Crystal; Symmetry; Case; Functional; Remark; Result
SnSiGe2; R3m; neutral germanium-on-silicon antisite (site 2 of 2), 32-atom cell, from the pure elements; PET-OMat-S (machine-learned potential); -; E_f -0.17 eV
(11-20)-oriented hexagonal diamond Si surface; -; 5.7 Å film, hydrogen-capped; GGA-PBEsol; -; ionization energy 5.20 eV
(010)-oriented Ga3AlN2P2 surface; Cm; 8.8 Å film; r2SCAN+D3(BJ); -; ionization energy 5.55 eV
TiN; -; (11-20) film, about 7 Å thick, with Cr for the outermost Ti; GGA-PBEsol; doubtful; maximum atom-resolved spin moment 1.632 Bohr magnetons